L10 GaMn by LDA (remark: not the ground state) => calculated VBM–CBM gap 0.00 eV